DFT results

| formula | system | method | remark | result |
|---|---|---|---|---|
| amorphous oxide with a metal composition of In:Ga:Zn = 1:3:6 | Zn atom (bonded to 3 O and 1 H; to 4 O without the defect; 1.65 Å from the defect) at an O vacancy with one H 2.9 Å away (charge -1; as H on metal; the missing O was bonded to 1 Ga and 2 Zn; the metals nearest to the vacant site are Ga at 1.5 Å, Zn at 1.7 Å, Zn at 1.8 Å, Zn at 2.7 Å and Ga at 3.3 Å) | r²SCAN | such values missed their lab check; a learned potential made the glass; metals trap two of the electrons, and in HSE06 such forms are almost never as stable as charge +1 | ⁶⁷Zn NMR quadrupolar coupling parameter C_Q 18.4 MHz; quadrupolar asymmetry parameter η_Q 0.62 |
| amorphous InZnO_x (In/Zn = 1/2) | Zn atom (bonded to 4 O at 1.87 to 2.09 Å), melt-quench model no. 5, without defects | r²SCAN with semicore states | such values missed their lab check; a learned potential made the glass | ⁶⁷Zn NMR quadrupolar coupling parameter C_Q -24.0 MHz |
| amorphous InZnO_x (In/Zn = 1/3) | Zn atom (bonded to 4 O at 1.93 to 2.10 Å), melt-quench model no. 7, without defects | r²SCAN with semicore states | such values missed their lab check; a learned potential made the glass | ⁶⁷Zn NMR quadrupolar coupling parameter C_Q -22.9 MHz |
| amorphous InZnO_x (In/Zn = 1/5) | Zn atom (bonded to 4 O at 1.96 to 2.04 Å) (the higher in coupling of 2 such), melt-quench model no. 6, without defects | LAK on r²SCAN geometries | such values missed their lab check; a learned potential made the glass | ⁶⁷Zn NMR quadrupolar coupling parameter C_Q 31.1 MHz |
| amorphous GaZnO_x (Ga/Zn = 1/2) | Zn atom (bonded to 4 O; 3.50 Å from the defect) at interstitial H (charge -1; as H on metal; nearest metals Zn at 1.7 Å, Zn at 1.7 Å, Zn at 2.6 Å, Ga at 2.7 Å and Zn at 2.7 Å) | HSE06 on r²SCAN geometries | such values missed their lab check; a learned potential made the glass; usually not the lowest form at this charge | ⁶⁷Zn NMR quadrupolar coupling parameter C_Q -39.1 MHz |
| amorphous InZnO_x (In/Zn = 2/1) | Zn atom (bonded to 4 O and 1 H; to 5 O without the defect; 2.21 Å from the defect) at an O vacancy holding two H (charge +2; as one H on metal and a hydroxyl; the missing O was bonded to 2 In and 2 Zn; nearest metals Zn at 2.2 Å, In at 2.2 Å, Zn at 2.3 Å, In at 2.6 Å and In at 2.9 Å) | r²SCAN | such values missed their lab check; a learned potential made the glass; includes a lasting rearrangement of the glass | ⁶⁷Zn NMR quadrupolar coupling parameter C_Q 17.8 MHz; quadrupolar asymmetry parameter η_Q 0.47 |
| amorphous GaZnO_x (Ga/Zn = 1/5) | Zn atom (bonded to 4 O at 1.96 to 2.01 Å) (the lower in coupling of 2 such), melt-quench model no. 7, without defects | LAK on r²SCAN geometries | such values missed their lab check; a learned potential made the glass | ⁶⁷Zn NMR quadrupolar coupling parameter C_Q -11.2 MHz |
| amorphous GaZnO_x (Ga/Zn = 1/1) | Zn atom (bonded to 4 O; 3.98 Å from the defect) at an O vacancy holding one H (charge +1; as H on metal; the missing O was bonded to 1 Ga and 3 Zn; nearest metals Zn at 1.9 Å, Zn at 1.9 Å, Ga at 2.0 Å, Zn at 2.4 Å and Zn at 3.7 Å) | r²SCAN | such values missed their lab check; a learned potential made the glass | ⁶⁷Zn NMR quadrupolar coupling parameter C_Q 23.5 MHz; quadrupolar asymmetry parameter η_Q 0.29 |